Computed values

F₃OOs [P2₁2₁2₁, orthorhombic] by r2SCAN shifted to the HSE06 gap → refractive index at 589 nm (along a) 2.52, refractive index at 589 nm (along b) 4.59, refractive index at 589 nm (along c) 2.90
Cs₂PdPt₂S₄ [Fmmm, orthorhombic] by r2SCAN+rVV10 shifted to the HSE06 gap → refractive index at 589 nm (along a) 2.71, refractive index at 589 nm (along b) 2.84, refractive index at 589 nm (along c) 2.88
Cl₆GdTm [C2, monoclinic] by r2SCAN+rVV10 shifted to the HSE06 gap → refractive index at 589 nm (perpendicular to the ab plane) 1.70, refractive index at 589 nm (along a) 1.73, refractive index at 589 nm (along b) 1.73
C₁₀H₁₅Br₂N₃Zn [P-1, triclinic] by r2SCAN+rVV10 shifted to the HSE06 gap → refractive index at 589 nm (at 36° from c) 1.66, refractive index at 589 nm (at 17° from a) 1.80, refractive index at 589 nm (at 55° from c) 1.89
BiScO3 [R3c] by r2SCAN shifted to the HSE06 gap with spin–orbit coupling → refractive index at 589 nm (across c) 2.45, refractive index at 589 nm (along c) 2.38
Cd₄CoPo₅ [I-4, tetragonal] by r2SCAN+rVV10 shifted to the HSE06 gap → refractive index at 589 nm (across c) 3.15, refractive index at 589 nm (along c) 3.17
H₄N₁₂P₆Pb [Fmm2, orthorhombic] by r2SCAN shifted to the HSE06 gap with spin–orbit coupling → refractive index at 589 nm (along a) 2.04, refractive index at 589 nm (along b) 2.06, refractive index at 589 nm (along c) 2.05
AcAlLi₂O₄ [I-42m, tetragonal] by r2SCAN shifted to the HSE06 gap → refractive index at 589 nm (across c) 1.82, refractive index at 589 nm (along c) 1.85
FeLiO₈Se₂ [C2/m, monoclinic] by r2SCAN+U shifted to the HSE06 gap → refractive index at 589 nm (at 32° from c) 1.90, refractive index at 589 nm (along b) 1.91, refractive index at 589 nm (at 34° from a) 1.91
Cl₃Re₆Se₈Tl [P-1, triclinic] by r2SCAN shifted to the HSE06 gap → refractive index at 589 nm (at 14° from b) 3.38, refractive index at 589 nm (at 19° from a) 3.49, refractive index at 589 nm (nearly perpendicular to the ab plane) 3.59
acetic acid (C₂H₄O₂) [Pna2₁, orthorhombic] by r2SCAN+rVV10 shifted to the HSE06 gap → refractive index at 589 nm (along a) 1.60, refractive index at 589 nm (along b) 1.48, refractive index at 589 nm (along c) 1.52
Ho2(CO3)(OH)4 [P21/c] by r2SCAN+rVV10 shifted to the HSE06 gap → refractive index at 589 nm (at 3° from c) 1.65, refractive index at 589 nm (along b) 1.72, refractive index at 589 nm (nearly perpendicular to the bc plane) 1.74